DFT-PBE run on HfZr₂TaN₄ (hafnium zirconium tantalum nitride) [P3m1], biaxial ε∥ = -1%, (0001) plane finished: V/N = 11.5 A^3/atom
DFT (LDA) run on GaB₃N₂As₂ [R3m] finished: density of states within about 0.2 eV of the Fermi energy = 0.021 states/eV per atom